According to HSE, a nearest-neighbor B(Si)–Mg(Si) pair in 4H-silicon carbide (4H polytype, charge -2, spin 1/2, on the quasi-cubic site of Si and the quasi-cubic site of Si, about C1 symmetry, nucleus: C with 1 B at 1.67 Å, 2 Si at 1.87 to 1.88 Å and 1 Mg at 2.20 Å, with the most spin) has an isotropic ¹³C hyperfine coupling a of 58.2 MHz, an axial ¹³C hyperfine coupling b (A∥ = a + 2b) of 54.8 MHz, a net spin on the atom (in its Voronoi cell) of 0.584 electrons, a net s spin on the atom (in its PAW sphere) of 0.019 electrons and a net p spin on the atom (in its PAW sphere) of 0.308 electrons.

According to r2SCAN on HSE06 geometries, a Ru(C) center in diamond (carbon) (charge -1, spin 1/2, about C3v symmetry, nucleus: C with 3 C at 1.49 to 1.50 Å and 1 Ru at 1.81 Å, 1.81 Å from the atom with the most spin) (remark: in a test radical the isotropic part was over 25% off the all-electron value) has an isotropic ¹³C hyperfine coupling a of 79.8 MHz and an axial ¹³C hyperfine coupling b (A∥ = a + 2b) of 28.3 MHz.